DFT results

ordered In₀.₅Ga₀.₅As₀.₇₅Sb₀.₂₅ [Fmm2] / AM05 / volume: 27.5 Å^3/atom
chalcopyrite cadmium silicon arsenide, -2.25% biaxial strain in the (100) plane / GGA-PBEsol / hole eff. mass (directional harmonic avg.): 0.115 m0 / ΔE vs. the undeformed cell: 7.539 meV atom⁻¹ / average of the two in-plane principal stresses (tension taken as positive): -2.228 GPa
cesium hydride [Pm3̄m] / WC / calculated band gap: 2.57 eV [lab value: CsH (Fm-3m): band gap = 4.4 eV (at zero pressure)]
Ag₂Mn₃Ir [Pm] / LDA / near-Fermi-level density of states (DOS, window half-width ≈ 0.2 eV): 0.783 states/eV per atom / spin polarization P close to the Fermi level: -4.90 % / maximum site-projected spin moment: 3.376 μB
zirconium germanate [P4/nbm], +2% biaxial strain in the (001) plane, other dimensions held / HSE (remark: doubtful) / hole eff. mass (directional harmonic avg.): 2.143 m0
Al₃CuLiNiY₃ [P6̄2c] / r²SCAN / volume: 19.4 Å^3/atom
NbTiZrSb [I4/mmm] / WC (remark: doubtful: it includes the strain energy of another functional's geometry) / formation energy per atom: -0.35 eV/atom
InAg₆Mg₅ [Immm] / LDA (remark: doubtful: it includes the strain energy of another functional's geometry) / formation energy per atom: -0.24 eV/atom
La₂GeBr₂ [P3̄m1] / r2SCAN+D3(BJ) / calculated direct gap Eg,dir: 0.651 eV
SnIn₂S₄ [Cmcm] / r²SCAN / volume: 22.3 Å^3/atom
Ag₃Ba₂YO₆ [P4/mmm], at 8 GPa / HSE / near-Fermi-level density of states (DOS, window half-width ≈ 0.4 eV): 0.078 states/eV per atom
AlLi₂ [Cmcm], on the lattice of Ti2Al / HSE (remark: doubtful: a control may not isolate what it is meant to, or may not be quite as described) / near-Fermi-level density of states (DOS, window half-width ≈ 0.2 eV): 0.279 states/eV per atom
Al₄NiCoIr₂ [P4mm] / PET-OMat-S (machine-learned potential) (remark: without LO-TO splitting) / highest Γ-point phonon frequency: 430 cm-1
In₂Au₅Cu [Pmm2], +1% biaxial strain in the (010) plane / MACE-MPA-0 (machine-learned potential) / ΔE vs. the undeformed cell: 0.729 meV atom⁻¹ / average of the two in-plane principal stresses (tension taken as positive): 0.638 GPa
C₁₀H₄N₂S₂ [P1̄] / HSE06+D3 / a-axis length: 3.886 Å / b: 7.516 Å / c lattice constant: 8.123 Å / crystal density: 1.543 g/cm^3 / mean distance to the closest neighbouring atom: 1.235 Å / shortest N nearest-neighbour distance: 1.158 Å
In₅Ta₄Zn [P4/mmm] / HSE / near-Fermi-level density of states (DOS, window half-width ≈ 0.2 eV): 0.449 states/eV per atom
Fe3NiS6 [R-3] / r²SCAN (remark: doubtful) / near-Fermi-level density of states (DOS, window half-width ≈ 0.2 eV): 0.416 states/eV per atom / spin polarization P close to the Fermi level: -87.12 % / maximum site-projected spin moment: 3.536 μB
HfPbSiO₅ [C2/c], on the lattice of CaHfSiO5 / SCAN0 / calculated band gap: 5.45 eV
Al₂CoCu₂ [I4/mmm] / optB86b-vdW / total magnetic moment per atom: 0.21 Bohr magnetons per atom
PbGeSi [P3̄m1], +1.2% biaxial strain in the (0001) plane / HSE / near-Fermi-level density of states (DOS, window half-width ≈ 0.2 eV): 0.408 states/eV per atom / average of the two in-plane principal stresses (tension taken as positive): 0.587 GPa
ordered Cd₀.₂Hg₀.₆Mg₀.₂Te [R3m], at 4.5 GPa / r²SCAN / volume: 32.1 Å^3/atom
Li₅HF₄ [R3̄m], +1.5% biaxial strain in the (0001) plane / mBJ / conduction-band effective mass: 0.93 m0
CdPb₅Se₃Te₃ [P3m1] / MACE-MPA-0 (machine-learned potential) / lowest zone-center optical phonon frequency (negative if imaginary): 23.70 cm-1
Cs2PbF2Br4 [I4/mmm] / PBEsol+D3 / conduction-band effective mass: 0.37 m0